Computed values

With r²SCAN, we obtain for SrPt(PO4)2 (C2/c) a static relative permittivity of 7.7.